Simulation summary

At the DFT-HSE06 level, CdCl2-type cobaltous chloride shows a largest atomic spin magnetic moment of 2.689 μ_B. As measured, CoCl2 (R-3m) has an ordered moment of 3.1 μB (rhombohedral, for Co, neutron diffraction).
At the DFT-PBEsol level, Ba₄Zr₂SnPbO₁₂ (space group I4/mmm, no. 139) shows an electron effective mass m* of 0.27 m_0.
At the DFT-PBEsol level, a film with its surfaces parallel to the (110) planes of muriate of potash (film thickness ~9 Å) shows an ionisation energy of 5.86 eV.
At the DFT-PBE level, ordered Sc₀.₁₂₅In₀.₃₇₅Ga₀.₅N (space group P1, no. 1) shows an orientationally averaged effective hole mass (harmonic average) of 0.433 m_0.
According to PBE+rVV10L, stephanite (Ag₅SbS₄) (remark: doubtful: it includes the strain energy of another functional's geometry) has a ΔEf of -0.13 eV atom⁻¹.
At the RPBE level, the Cd₂HgS₂Se (112̄0) surface (space group P3m1, no. 156) (film 4.3 angstroms in thickness) shows an electron affinity (EA) of 3.50 eV.
At the Stillinger-Weber (force field) level, Cd₂ZnS₃ (space group C2, no. 5) shows a volume per atom of 23.1 Å^3/atom.
According to DFT-PBE, a neutral O vacancy (site 4 of 4) in Hf3ZrO8 (space group P2/m) (24-atom cell, from the pure elements) has a ΔEf of 6.86 eV.
At the MACE-MPA-0 (machine-learned potential) level, the LiBaGaP₂ (100) surface (space group I4̄m2, no. 119) (film 6.0 angstroms in thickness) shows a surface energy per unit area of 0.83 J/m^2.
At the revPBE level, the (11-20) surface of ScZnAlO4 (space group R3m) (8.0 Å film) (remark: doubtful: it includes the strain energy of another functional's geometry) shows a surface energy per unit area of 1.10 J/m^2.
According to PBE+D3(BJ), ordered BiSbS₀.₅TeSe₁.₅ (space group Cm, no. 8) has a volume per atom of 28.5 Å^3/atom.
According to DFT-PBE, O substituting for N (next to 4 Co and 2 Ni) in Co3Ni3Cd2N2 (space group Pmmm) (25% O) has a density of electronic states g(E) within roughly 0.4 eV on either side of the Fermi level of 0.823 states/eV per atom, a spin polarization around the Fermi energy of -47.90 %, a total spin magnetic moment of the cell of 7.157 μ_B and a largest atomic spin magnetic moment of 1.111 μ_B.